DFT results

r²SCAN gives the (100) surface plane of monoclinic FeMn₃B₄ (space group Pm) (MnB-terminated, with MnB and FeB beneath and, on the other side, MnB-terminated, with FeB beneath) a mean surface energy of 2.86 J/m² and a mean tensile surface stress averaged over directions of 2.4 N/m.

HSE06 gives interstitial Zn in ZnTe (space group F-43m) a transition level above valence band (+2/+1) of 1.14 eV, a transition level below conduction band (+2/+1) of 1.18 eV, a transition level above valence band (+1/0) of 1.36 eV and a transition level below conduction band (+1/0) of 0.96 eV.

r2SCAN with HSE06 band edges predicts that Ca on Sn's site in CaSnO3 (space group Pnma) (remark: further charges may be stable) has a transition level above valence band (-1/-2) of 1.72 eV and a transition level below conduction band (-1/-2) of 2.46 eV.

HSE06 gives a random alloy of AgInTe1.8S0.2 (space group I-42d) a calculated band gap of 0.98 eV.

HSE06 predicts that a vanadium-on-bismuth antisite in triclinic V₂Bi₄O₁₁ (space group P1̄) (site 2i at 0.26 0.09 0.35) (remark: further charges may be stable) has a transition level above valence band (+2/+1) of 2.00 eV, a transition level below conduction band (+2/+1) of 1.30 eV, a transition level above valence band (+1/0) of 2.50 eV and a transition level below conduction band (+1/0) of 0.80 eV.

r²SCAN gives a random solid solution of Ti₅Se₂Te₂ (space group I4/m) a mean sizes of spin moments in atomic spheres (Ti) of 0.75 μB.

HSE06 predicts that the (001) surface plane of orthorhombic MoCs₂S₄ (space group Pnma) (Cs-terminated, with 2 S beneath, from the bulk band edges) has an ionization energy of 5.52 eV.

r²SCAN predicts that the (001) surface of Y6P2TeSe3 (space group C2/m) (ending in half a plane of Te over Y) has a work function of 3.70 eV.

r²SCAN gives the (001) surface plane of monoclinic TiGa₄O₈ (space group C2/m) (O-terminated, with Ga beneath) a calculated gap at face of 1.46 eV.

HSE06 predicts that the (110) surface plane of scheelite-type ReKO₄ (O-terminated, with O beneath, from the bulk band edges) has an ionization energy of 8.85 eV.

HSE06 predicts that the (0001) surface plane of hexagonal MoW₃S₈ (space group P6̄m2) (S-terminated, with W, S, S and Mo beneath, from the bulk band edges) has an ionization energy of 5.50 eV.

r2SCAN+rVV10 gives a random solid solution of Hg₀.₁₀₉Mg₀.₈₉₁S (space group F4̄3m) a mixing energy of 1.5 meV/atom, an interaction parameter of 0.031 eV per shared site, a density of 2.75 g/cm³ and a volume above Vegard's law of -0.1 %.

r2SCAN+rVV10 predicts that the (101) surface plane of orthorhombic SnBa₃O (space group Imma) (Ba-terminated, with Ba₂O₂ beneath and, on the other side, Ba₂Sn₂-terminated, with Ba beneath) has a mean surface energy of 0.77 J/m² and a mean tensile surface stress averaged over directions of 0.8 N/m.

HSE06 gives an indium-on-copper antisite in tetragonal In₃CuP₂Te₂ (space group P4̄m2) (remark: further charges may be stable) a transition level above valence band (+2/+1) of 0.77 eV, a transition level below conduction band (+2/+1) of 0.03 eV, a transition level above valence band (+1/0) of 0.80 eV and a transition level below conduction band (+1/0) of 0.00 eV.

r2SCAN with HSE06 band edges predicts that gadolinium on the cadmium site in monoclinic CdMg₅S₆ (space group C2/m) (remark: further charges may be stable; 4f levels left out) has a transition level above valence band (+1/0) of 3.05 eV and a transition level below conduction band (+1/0) of 0.02 eV.

r²SCAN predicts that the interchange of one Co atom and one Nb atom in orthorhombic CoNbP (space group Pnma) (charge: 0) has an energy to exchange two nearby atoms of 2.90 eV.

r2SCAN with HSE06 band edges predicts that nitrogen on the oxygen site in monoclinic GeSe₂O₆ (space group P2₁/c) (site 4e at 0.28 0.16 0.98) has a transition level above valence band (0/-1) of 2.53 eV and a transition level below conduction band (0/-1) of 3.29 eV.

r²SCAN gives the (01-1) surface of GaV2O5 (space group P-1) (ending in Ga over half a plane of O, O and V, from the bulk band edges) an ionization energy of 4.92 eV.

HSE06 predicts that the (112̄0) surface plane of LiNbO3-type TiMgO₃ (space group R3c) (O-terminated, with O and O beneath, from the bulk band edges) has an ionization energy of 8.11 eV.

r2SCAN with HSE06 band edges predicts that aluminum on the hafnium site in triclinic Hf₃CeO₈ (space group P1) (site 1a at 0.48 0.51 0.95) (remark: further charges may be stable) has an emission width at 300 K (electron capture at charge 0) of 0.57 eV.

HSE06 gives the (101) surface of Cu2InGaS4 (space group I-4) (ending in S over In, S and Ga, from the bulk band edges) an electron affinity of 4.25 eV.

r2SCAN with HSE06 band edges gives Hf on La's site in tetragonal LaOF (space group P4/nmm) a zero phonon line (hole capture at charge 0) of 4.74 eV, a relaxation energy (hole capture at charge 0) of 2.03 eV, a mean phonon energy (hole capture at charge 0) of 35 meV, a lower bound on the Huang Rhys factor (hole capture at charge 0) of 58.0, a classical barrier to nonradiative capture (hole capture at charge 0) of 0.91 eV and an emission peak if radiative (hole capture at charge 0) of 2.71 eV.

r2SCAN+rVV10 predicts that monoclinic LiAlN₄H₈ (space group P2₁/c) has an exfoliation energy of 15.3 meV/Å², an exfoliation energy of 23 meV/atom, a layer ionisation energy of 5.10 eV, a layer electron affinity of 1.00 eV and a layer thickness between outermost nuclei of 4.76 Å.

PBE0 predicts that the hydrogen–titanium complex (Hᵢ–Ti(Hf)) in ferroelectric orthorhombic HfO₂ (remark: some electrons of Ti_Hf–H_i(-6) may be the host's own; Ti_Hf–H_i(-6) may not be converged) has a transition level above valence band (-3/-6) of 6.31 eV.

r2SCAN+rVV10 predicts that the (001) surface plane of triclinic CoEr₆Br₁₀ (space group P1̄) (Br-terminated, with Br and Br beneath) (remark: 4f levels left out) has a calculated gap at face of 0.26 eV.

r2SCAN+rVV10 gives Ba6PtP (space group C2/m) an exfoliation energy of 38.0 meV/Å², an exfoliation energy of 283 meV/atom, a layer states at Fermi level of 1.62 per eV per atom, a layer work function of 2.43 eV and a layer thickness between outermost nuclei of 4.11 Å.

r2SCAN+rVV10 with HSE06 band edges gives an interstitial hydrogen atom in orthorhombic AuLaBaSeS₂ (space group Cmcm) a transition level above valence band (+1/-1) of 1.47 eV and a transition level below conduction band (+1/-1) of 0.96 eV.

r2SCAN+rVV10 with HSE06 band edges predicts that lanthanum on the barium site in orthorhombic MgCaBaAsP (space group Cmc2₁) (in the growth that favours it most) (remark: further charges may be stable) has a formation energy with Fermi level at valence band top (charge +1) of -0.53 eV and a formation energy with Fermi level at valence band top (charge 0) of 0.77 eV.

HSE06 predicts that a tellurium-on-bismuth antisite in rhombohedral BiSbTe₃ (space group R3m) has a transition level above valence band (+1/-1) of 0.34 eV and a transition level below conduction band (+1/-1) of 0.30 eV.

r2SCAN+rVV10 predicts that the (100) surface plane of tetragonal PrSbTe (space group P4/nmm) (PrSbTe-terminated, with PrSbTe beneath) has a tensile surface stress averaged over directions of 0.6 N/m.

r2SCAN+rVV10 predicts that monoclinic ZnSr₆N (space group C2/m) has a nearest neighbours (Sr–N) of 2.61 Å and a nearest neighbours (Sr–Zn) of 3.24 Å.

HSE06 gives the vacancy–carbon complex (V(B)–C(N)) in zinc-blende BN (remark: C_N–v_B can rearrange into a lower defect) a binding energy (positive if they attract) (C_N(0) + v_B(0) → C_N–v_B(0)) of 2.14 eV, a binding energy (positive if they attract) (C_N(-1) + v_B(0) → C_N–v_B(-1)) of 1.06 eV and a binding energy (positive if they attract) (C_N(-1) + v_B(-1) → C_N–v_B(-2)) of 0.62 eV.